First-principles data

At the r2SCAN+rVV10 level, HfCl4 adsorbed on a full inhibitor layer of phenol (bound by phenol → C6H5O* + H*; 1.7 per nm²) on a-Si3N4 with 4.3 NH2/nm² and 4.3 NH/nm² (slab cell with a surface area of 1.16 nm²) (remark: one patch of a glass that a learned potential made; the slab has a lower form) shows a shortest Cl–H distance between the molecule and the surface (Cl in the molecule, H in the surface) of 2.18 Å, a shortest Hf–N distance between the molecule and the surface (Hf in the molecule, N in the surface) of 2.34 Å, a h(Hf) of the precursor above the uppermost heavy atom of the unperturbed layer of -2.1 Å and a net charge of the adsorbed molecule by Bader charge analysis of -0.14 e. According to r2SCAN+rVV10, HfCl4 adsorbed on a full inhibitor layer of butanethiol (bound by BuSH + NH2* → C4H9S* + NH3; 3.4 per nm²), less one molecule per cell, on Si(100)(2×1) saturated with one NH2/H pair per dimer (all NH2 on one side of the row) (slab cell with a surface area of 1.18 nm²) has a shortest Cl–H distance between the molecule and the surface (Cl in the molecule, H in the surface) of 2.55 Å, a nearest-neighbour distance from the molecule's Hf to inhibitor S of 2.82 Å, a shortest Hf–N distance between the molecule and the surface (Hf in the molecule, N in the surface) of 2.43 Å and a h(Hf) of the precursor above the uppermost heavy atom of the unperturbed layer of -1.6 Å. According to r2SCAN+rVV10, MoCl5 adsorbed on 4H-SiC(0001), with one H on each top Si atom (0.98 nm² cell) (remark: on the hexagonally stacked one of this polytype's two terraces) has a shortest Cl–H distance between the molecule and the surface (Cl in the molecule, H in the surface) of 2.92 Å and a net charge of the adsorbed molecule by Bader charge analysis of -0.03 e. At the r2SCAN+rVV10 level, MoCl5 adsorbed on a full inhibitor layer of acetylacetone (enol) (bound by Hacac + OH* → C5H7O2* + H2O; 3.3 per nm²) on amorphous HfO2 with 6.7×10¹⁴ OH/cm² (slab cell with a surface area of 1.19 nm²) (remark: an electron may have moved between the precursor and the surface; one patch of a glass that a learned potential made; the adsorbed precursor is ionized, so this holds only at about one per cell) shows a shortest Cl–H distance between the molecule and the surface (Cl in the molecule, H in the surface) of 2.39 Å, a h(Mo) of the precursor above the uppermost heavy atom of the unperturbed layer of 1.5 Å and a net charge of the adsorbed molecule by Bader charge analysis of -0.45 e.